First-principles data

Crystal; Symmetry; Case; Functional; Result
delta-MoN; P63mc; partner: Mg(0001), face: (0 0 1); a learned potential, on a structure that it relaxed and DFT didn't; work of adhesion to Mg(0001) from a machine-learning potential (structure relaxed with the potential, not with DFT) 4.36 J m⁻²
trigonal SrMg5Sb4; P-3m1, no. 164; partner: Mg(0001), face: (1 0 2); a learned potential, on a structure that it relaxed and DFT didn't; "work of adhesion to Mg(0001) from a machine-learning potential (structure relaxed with the potential, not with DFT) 0.56 J m⁻²; wetting ratio with Mg(0001) from a machine-learned potential (structure relaxed with that potential, not with DFT) 0.435; interface energy with Mg(0001) from a machine-learned potential (structure relaxed with that potential, not DFT) 0.59 J m⁻²"